First-principles data

CuBr(110), reaction Cu* + Br* + Hhfac(g) → Cu(hfac)* + HBr(g) at a top Cu atom (originally bonded to 3 Br), 1.78 nm² cell | r2SCAN+rVV10 (remark: not checked against measurements; a state may be metastable; the whole slab distorted, so it may not be the real surface) | reaction energy of the ligand's uptake: 0.77 eV